Calculated properties

BP (F-43m) with C on 6.25% of the B sites (2.7×10²¹ cm⁻³) (periodic array of neutral dopants, at the undoped r2SCAN lattice, no spin-orbit coupling) was studied in DFT (r2SCAN) (remark: the same calculation in HSE06 missed its lab check), where its electron effective mass from the plasma frequency (undoped host, rigid bands, same n) equals 0.443 mₑ and its unscreened plasma energy of the undoped host in the rigid-band approximation at the same electron concentration equals 2.89 eV.

Within LAK on r²SCAN geometries, Sn-doped cubic BN (F-43m) with 3.12% of the B sites substituted (2.7×10²¹ cm⁻³) (periodic array of neutral dopants, at the undoped r2SCAN lattice, no spin-orbit coupling) (remark: the same calculation in HSE06 missed its lab check) is found to have an electron effective mass from the plasma frequency (undoped host, rigid bands, same n) of 0.450 mₑ and an unscreened plasma energy of the undoped host in the rigid-band approximation at the same electron concentration of 2.85 eV.

2H-MoTe2 (space group P63/mmc) with I replacing 2.08% of the Te atoms (5.4×10²⁰ cm⁻³) (bulk layered crystal, periodic array of neutral dopants, at the undoped r2SCAN+rVV10 lattice, no spin-orbit coupling) was studied in r²SCAN on r²SCAN+rVV10 geometries (remark: the same calculation in HSE06 missed its lab check; the sampled k-points may miss some valleys), where its m*_opt (undoped host + jellium, same electron concentration) equals 0.600 mₑ and its unscreened ħω_p (undoped host, same electron count, jellium background) equals 1.11 eV.

W-doped cubic SrTiO3 (Pm-3m) with 12.5% of the Ti sites substituted (2.1×10²¹ cm⁻³) (periodic array of neutral dopants, at the undoped r2SCAN lattice, no spin-orbit coupling) was studied in DFT (r2SCAN) (remark: the same calculation in HSE06 missed its lab check), where its electron effective mass from the plasma frequency (undoped host, rigid bands, same n) equals 0.860 mₑ and its unscreened plasma energy of the undoped host in the rigid-band approximation at the same electron concentration equals 2.59 eV.